Calculated properties

the Ir2Ni8Zn (1 0 0) surface (space group C2/m, No. 12) (12.2 Å thick) was studied in DFT (PBEsol), where its magnetic moment equals 0.33 μB/atom.
Within PET-OMat-S (machine-learned potential), Hf4Ta4GaSi3 (space group P2, No. 3) is found to have a transverse acoustic velocity vT in polycrystalline form of 2.754 km/s and an elastic-constant Debye temperature TD of 350.6 K.
Within HSE06 hybrid DFT, a nanosheet of GeRhTe3 is found to have a VBM depth below vacuum of 5.26 eV.
Within PBEsol+D3(BJ), the MgGa2Al2 (1 0 0) surface (space group I4/mmm, No. 139) (10.3 Å thick) is found to have an E_vac − EF of 4.30 eV.
A nanosheet of Hf2TaS3Te3 (space group Cm, No. 8) (2-layer) was studied in rVV10, where its mean density of states in a window of roughly ±0.2 eV centred on EF equals 0.448 states/eV per atom.
Within DFT (PBEsol), RuPt5 (space group P4/mmm, No. 123) is found to have a volume per atom of 14.7 A^3/atom.
the TiGe (0 0 1) surface (space group Cmcm, No. 63) (9.2 Å thick) was studied in r2SCAN meta-GGA, where its mean density of states in a window of roughly ±0.2 eV centred on EF equals 0.382 states/eV per atom.
Within optB86b-vdW, the (110) surface of NbNiSn (space group F-43m) (8.4 Å film) is found to have an E_vac − EF of 4.83 eV.
Ca3NbN3 (space group Cmcm, No. 63) was studied in r2SCAN+rVV10, where its calculated largest eigenvalue gap in the neighborhood of the Fermi level equals 0.863 eV and its calculated HOMO-LUMO gap equals 0.863 eV.
Within r2SCAN+SOC, the Ag4CuZn5 (1 1 0) surface (space group P4/mmm, No. 123) (6.3 Å thick) is found to have a mean density of states in a window of roughly ±0.2 eV centred on EF of 0.327 states/eV per atom.
Fe2CuCo2Pt4 (space group C2/m) was studied in DFT (PBEsol), where its magnetic moment equals 1.13 μB/atom.
Within HSE06 hybrid DFT, Al substituting for Ga in Ga2Te5 (space group I4/m) (1 in 16) is found to have a substitution energy of -0.36 eV.
A gallium atom occupying a silicon lattice site in Zn2SnSiN4 (space group Pmn21, No. 31) (substituted fraction x = 1/4) was studied in r2SCAN meta-GGA, where its lattice parameter along the a axis equals 6.366 Å, its lattice parameter b equals 5.661 Å, its c-axis lattice parameter equals 5.293 Å, its average distance from the dopant site to its 4 nearest neighbors equals 1.924 Å and its relative change in volume per atom equals 1.668 %.
Within r2SCAN+D3(BJ), stannite Ag2CdGeSe4 (space group I-42m) is found to have a calculated direct gap Eg,dir of 0.315 eV.
Within MACE-MPA-0+D3(BJ) (machine-learned potential), N substituting for O in Ca4PdO6 (space group R-3c) (1 in 24) is found to have a substitution energy of 4.84 eV.
Within HSE06 hybrid DFT, neutral copper on the germanium site (4-fold site) in Ca2Pt4CuGe3 (space group P-4m2, No. 115) (30-atom supercell, referenced to the pure elements) (remark: doubtful: it includes the strain energy of another functional's geometry) is found to have a formation enthalpy of 0.92 eV.
K2IrO4 (space group C2/m, No. 12) was studied in DFT (PBEsol), where its enthalpy of formation equals -1.20 eV per atom.
Within SCAN+rVV10, a neutral tantalum monovacancy in HfTa2Si2 (space group P4/mbm, No. 127) (30-atom supercell, referenced to the pure elements) (remark: doubtful: it includes the strain energy of another functional's geometry) is found to have a formation enthalpy of 2.93 eV.
ScPtAg (space group P21/m, No. 11) was studied in HSE06 hybrid DFT, where its volume per atom equals 18.1 A^3/atom.
Within r2SCAN meta-GGA, a (001) film of CaO2 (about 14 Å thick, with Mg for the outermost Ca) is found to have a VBM depth below vacuum of 5.31 eV.
the CsZnAs (11-20) surface (space group P-6m2, No. 187) (6.3 Å thick) was studied in DFT (PBEsol), where its surface formation energy equals 0.37 J m⁻².
The (100) surface of Ca6GaAl (space group I4/mmm) (10.5 Å film) was studied in r2SCAN meta-GGA, where its mean density of states in a window of roughly ±0.2 eV centred on EF equals 0.759 states/eV per atom.
Sc2GeSe (space group R-3m, No. 166) was studied in DFT (PBEsol), where its enthalpy of formation equals -1.31 eV per atom.
Within r2SCAN meta-GGA, neutral aluminum on the gallium site (site 4 of 4) in Ga4Al3N7 (space group Cm, No. 8) (28-atom simulation cell) is found to have an average outward displacement of the defect's nearest neighbors of -0.049 Å and a largest host-atom relaxation distance of 0.053 Å.